When the (001) surface of YbRh2Ge2 (I4/mmm) (ending in Ge over 2 Rh) is calculated with r2SCAN, the work function is 4.61 eV.

When CoNiAl2(100) surface (P4/mmm, No. 123) (terminated by CoNi over 2 Al) is calculated with r2SCAN, the work function is 4.50 eV.